[PET-OMat-S (machine-learned potential)] Fe5 O8 Zn1 in F-43m, +2.4% uniaxial strain along [110]: ΔE vs. the undeformed cell = 3.201 meV per atom, uniaxial stress (+ tensile, − compressive) = 3.717 GPa
[PET-OMAD-S (machine-learned potential)] Ge3 Ni4 Si1 in Pm, +2% biaxial strain in the (001) plane: ΔE vs. the undeformed cell = 6.650 meV per atom, average of the two in-plane principal stresses (tension taken as positive) = 4.074 GPa
[SevenNet-l3i5+D3(BJ) (machine-learned potential)] LaPb2TaO6 in R-3, +2.4% shear strain between [11-20] and [0001]: ΔE vs. the undeformed cell = 1.187 meV per atom, shear stress τ = 1.031 GPa
[LDA] As1 Br1 Ga2 in R3m, +1% biaxial strain in the (0001) plane: ΔE vs. the undeformed cell = 1.354 meV per atom, average of the two in-plane principal stresses (tension taken as positive) = 0.809 GPa